DFT results

With HSE06 hybrid DFT, we obtain for the Hf(Si)–Hf(Si) center in quartz (SiO₂) in P3₂21 (charge-state-specific ground-state geometry) (remark: not checked against measurements) a ΔV_rel (q = -1, E_F = E_V) of 50.2 Å³ and a relaxation volume of the defect with charge -1, electron chemical potential at the CBM of 33.4 Å³.